With DFT (r2SCAN), we obtain for cubic AgZnCr4S8 (space group No. 216) (remark: metallic, and in good metals electrons carry most of the heat) a B/G of 3.65, a vl of 5.46 km s⁻¹, a S-wave velocity VS of 2.45 km s⁻¹, an average acoustic velocity of 2.76 km s⁻¹, a Debye temperature of 312 K and a minimum lattice thermal conductivity κ_min of 0.83 W m-1 K-1.